First-principles data

Formula	Space group	Method	Net magnetic moment [μB per atom]
Mn2Se4Tl	P2/m, monoclinic	r2SCAN	1.00